Q: What does rev-vdW-DF2 give for CH2C(CH)CH2 on the (0001) surface of ruthenium?
A: The d_min(C–Ru), adsorbate C to surface Ru is 2.02 Å, the longest C–H bond in the adsorbed species is 1.14 Å and the longest C–C bond in the adsorbed species is 1.47 Å.